We ran DFT (r2SCAN) on Zr$_{3}$RuSi$_{3}$ in C2/m and found that its mean distance between the ruthenium site and the 4 closest atoms is 2.382 Å. We ran DFT (r2SCAN) on YbRu3B2 in P6/mmm and found that its mean distance between the ruthenium site and the 4 closest atoms is 2.165 Å.